First-principles data

Within PBEsol at r2SCAN's lattice, a substitutional C impurity at the O site neighboring a substitutional Hf impurity at the Al site (C_O–Hf_Al) in corundum (aluminum(III) oxide) (charge -1, C1 symmetry, local vibrational mode: the 2nd highest of 2) (remark: its lab check passed, but had no case like this) is found to have a harmonic vibrational frequency of 917 cm⁻¹.
Within transition-state theory on HSE06-D3(BJ)//r2SCAN+rVV10, the etch step (*O)2Si(OH)2 + H2O(g) + H2O(g) → (*O)Si(OH)3 + *OH + H2O(g) (H2O breaking the Si-O back bond, with a second H2O as the proton's relay; once the site has reacted with 1 H2O) on hydroxylated α-cristobalite SiO2(101) with 4.9 single silanols per nm² (simulation cell with a 1.63 nm² cross-section parallel to the surface) (remark: r2SCAN+rVV10 missed its lab check on barriers; a higher saddle may lie on the way) is found to have a base-10 logarithm of the forward rate constant in s⁻¹ at 25 °C, with the adsorbed state as the initial state of -10.1, a base-10 logarithm of the forward rate constant in s⁻¹ at 250 °C, with the adsorbed state as the initial state of -0.7 and a base-10 logarithm of the forward rate constant in s⁻¹ at 600 °C, with the adsorbed state as the initial state of 4.2.
Within PBEsol ΔSCF on HSE06 geometries, a Si atom (bonded to 4 O at 1.62 to 1.65 Å; 3.9 Å from the defect's centre; 2.3 Å into the amorphous SiO2 from the interface) at interstitial H (charge +1; 5.4 Å into the amorphous SiO2 from the interface) in a stack of Si(001)–SiO2 interface model 2 (remark: atoms' shifts narrowly missed their lab check; one small model of the interface; the frozen core made Si's shifts 12% too large in test molecules; includes this model's interface dipole) is found to have a ΔEB(Si 2p) referenced to the mean EB inside the Si without the defect of 4.66 eV, an initial-state component of the Si 2p binding-energy shift, referenced to the average peak position inside the pristine silicon of 2.58 eV and a screening contribution to the Si 2p binding-energy shift with respect to the average inside the silicon without the defect of 2.08 eV.
A free-standing 0.87 nm diameter [100] nanowire of metallic silver (Ag) (space group Fm-3m, cubic) (14-atom repeat unit, axial transport at 300 K) was studied in PBEsol + non-self-consistent spin-orbit coupling on rescaled r2SCAN geometries (remark: not checked against measurements), where its ballistic conductance equals 6.77 G₀, its area-specific ballistic conductance G_bal/A equals 0.913 ×10¹⁵ S/m², its specific ballistic conductance (G/A) divided by its bulk value equals 1.05 and its CRTA conductivity divided by the bulk value at identical τ equals 0.772.
Within r2SCAN+rVV10//rev-vdW-DF2, the reaction Ru(CH2CHCHCH2)(PhEt)(g) + 11/2 O2(g) → Ru(s) + PhEt(g) + 4 CO2(g) + 3 H2O(g) (PhEt: ethylbenzene) (remark: this method missed its lab check, putting depositions too far uphill) is found to have a reaction energy from total electronic energies of -24.06 eV, a free energy of reaction, ΔGr, at 200 °C and a partial pressure of 1 bar for each gas of -24.92 eV, a free energy of reaction, ΔGr, at 300 °C and a partial pressure of 1 bar for each gas of -25.13 eV and a free energy of reaction, ΔGr, at 400 °C and a partial pressure of 1 bar for each gas of -25.34 eV.
Within r2SCAN + Boltzmann transport with a constant mean free path, skutterudite rhodium triphosphide (geometry optimized at the r²SCAN level) (remark: not checked against measurements; its Fermi surface is small, so slight doping could change this greatly) is found to have a three-axis-averaged transverse orbital Δρ/ρ(0) at Bℓ = 100 T nm (ℓ the mean free path) of 2.5 %, a three-axis-averaged transverse orbital Δρ/ρ(0) at Bℓ = 1000 T nm (ℓ the mean free path) of 140 %, an orbital magnetoresistance with field parallel to current (average of three axes, B times mean free path = 100 T nm) of 0.36 % and an orbital magnetoresistance with field parallel to current (average of three axes, B times mean free path = 1000 T nm) of 4.1 %.
Within r2SCAN with HSE06 band edges, a Pd interstitial (Pd_i) in rutile tin(IV) oxide (space group P42/mnm, tetragonal) (at the chemical-potential limit giving the lowest formation energy, Δμ(Pd) = 0 eV (elemental reference)) (remark: a lower state may be missing; not checked against measurements) is found to have a ΔEf(q = +2) with the Fermi energy at the VBM of -0.37 eV, a ΔEf(q = +1) with the Fermi energy at the VBM of 1.99 eV and an E_form (EF at midgap) of 2.48 eV.
AlBr3* dissociation to AlBr2* + Br* at the (110) surface of tungsten was studied in optB88-vdW//rev-vdW-DF2 (remark: this method puts whole depositions too far uphill; a pose with a barely broken bond is lower; a bond is so stretched that an adsorbate may be little more than its pieces), where its reaction energy for separately adsorbed reactants and products equals -0.67 eV.
Cl_O in amorphous In-Ga-Zn-O (In:Ga:Zn = 2:2:1) (O site originally coordinated by two Ga (1.83, 1.87 Å) and one In (2.19 Å), Fermi level at the CBM, referenced to ½Cl2 and ½O2) was studied in HSE06 (relaxed in HSE06) (remark: a learned potential made the glass; not checked against measurements; one site in one model), where its defect formation energy, q = +1 equals 3.09 eV and its defect formation energy, q = -1 equals 3.54 eV.
gaseous ReOCl3⁻ (anion of: trichlorooxorhenium) was studied in ωB97M-V//ωB97X-D3(BJ), where its multiplicity of the electronic ground state equals 2.
Within HSE06 hybrid DFT, Cu on Ga's site in wurtzite GaN (space group P63mc) (net spin 3 μB at charge +1 and 2 μB at charge 0) (remark: such values missed their lab check) is found to have a FWHM at 0 K of the luminescence from electron capture by a centre of charge +1 of 0.34 eV.
Within DFT (PBEsol), wurtzite AlN with 4.17% Er on the cation sublattice (zero stress, one Al46Er2N48 special quasirandom structure (SQS)) is found to have a √(C33^D/ρ) of 9.92 km/s.
Within RPBE//rev-vdW-DF2, CH3O adsorbed on Rh(111) precovered with 6.0 Cl per nm² (1.01 nm² cell) (remark: the same calculation in rev-vdW-DF2 missed its lab check on clean surfaces) is found to have a ΔE_form with CH4, H2O and H2 gases as the energy reference of 2.15 eV and a weakening of adsorption relative to the clean surface (positive if weaker) of 0.48 eV.
atomic H adsorbed on Al/Sc-terminated Al3Sc(111) precovered with 10.3 H per nm² (1.16 nm² of surface per periodic cell) was studied in rev-vdW-DF2 (remark: this method missed its lab check on clean surfaces), where its formation energy relative to H2(g) equals -0.10 eV and its weakening of adsorption relative to the clean surface (positive if weaker) equals 0.33 eV.
The reaction Si-C + HF → Si-F + H-C of one molecule with one Si-C bond in amorphous Si36N22C28H54 (SiCN:H, [H] = 39 at.%) (at a representative 1.91 Å Si–C bond, with the attacked Si coordinated by 1 N and 3 C, and the leaving C by 4 Si at 99°, 102° and 108° to that bond) was studied in PBE0-D3(BJ) on r2SCAN+rVV10 geometries (remark: not checked against measurements; the glass is a bond-switching model), where its pre-reaction complex (PRC) formation energy from the free gas molecule and the empty glass host equals -0.30 eV.
Within r2SCAN meta-GGA, layered hexagonal AlN doped with 25 cat% Nd, held flat (zero stress, one Al36Nd12N48 special quasirandom structure (SQS)) (remark: not checked against measurements) is found to have a lattice parameter a of 3.503 Å and a unit-cell parameter c of 4.594 Å.
A substitutional C dopant (C_Si) in c-elemental silicon (charge 0, Td symmetry, atom: the defect's C, with 4 Si as neighbours) was studied in r2SCAN meta-GGA, where its maximum eigenvalue of the atom's 3×3 on-site Hessian block (all other atoms frozen) equals 13.5 eV/Å², its on-site force constant along the intermediate principal axis (all other atoms fixed) equals 13.5 eV/Å² and its self-force constant along the softest principal axis with the rest of the lattice frozen equals 13.2 eV/Å².
A substitutional Sr impurity at the Ti site (Sr_Ti) in rhombohedral barium metatitanate was studied in r2SCAN meta-GGA, where its unpaired electron count at charge -1 equals 1 and its unpaired electron count at charge -2 equals 0.0.
O trapped at a vacancy of Al in Mo3Al (space group Pm-3n) (O next to 4 Mo) was studied in PBEsol on rescaled r2SCAN geometries (remark: not checked against measurements), where its binding energy Eb between the vacancy and the O interstitial (zero-point vibrations omitted, positive if binding is favourable) equals 1.77 eV and its O–vacancy binding energy (relative to interstitial O, positive for attraction, with r2SCAN ZPE correction) equals 1.81 eV.
the aqueous equilibrium [Sb(OH)4]⁻ + C2H2O4 ⇌ [Sb(C2O4)(OH)2]⁻ + 2 H2O (ligand, in any protonation state: oxalate) was studied in DLPNO-CCSD(T)/CBS//B3LYP-D4 plus ωB97M-V/SMD solvation with no outer waters (remark: not checked against measurements, and ωB97M-V/SMD's mean absolute error on binding constants is 8.1 log units), where its log K value for the reaction at 25 °C equals 19.9.
Within ωB97M-V//r2SCAN+rVV10, InCl3 adsorbate on a clean wurtzite ZnO(10-10) slab (molecular adsorption, coverage 0.75 nm⁻²) (remark: not checked against measurements; counts from the monomer, though the vapour can be largely dimers) is found to have an adsorption energy E_ads (negative = exothermic) of -3.60 eV.
Within optB88-vdW//rev-vdW-DF2, an adlayer of CH3 on Al-terminated Al3Ti(110) (1.4 nm² cell) (remark: not checked against measurements) is found to have a mean adsorption energy per adsorbate at 0.7 per nm² (negative values mean binding) of -1.95 eV, a mean adsorption energy per adsorbate at 4.3 per nm² (negative values mean binding) of -2.00 eV and a mean adsorption energy per adsorbate at 5.7 per nm² (negative values mean binding) of -1.95 eV.
Within RPBE on r2SCAN geometries, interstitial Ta in amorphous Ti42C17N41 (initially placed in the largest voids and relaxed, averaged over sites) (remark: the same calculation in r2SCAN missed its lab check; a learned potential made the glass; some hops don't start from their lowest state; single hops understate the barrier to diffusion) is found to have a lowest single-hop migration barrier of 1.10 eV and an E_sol(TS) of the lowest-barrier hop, ref. bulk Ta of 1.02 eV.
the gas-phase reaction SiCl2(OH)2 → SiCl(OH)2 + Cl was studied in PBE0-D3(BJ), where its bond dissociation enthalpy, ΔH_298 equals 468.5 kJ/mol and its ΔrS(298 K, 1 bar) equals 146 J/(mol K).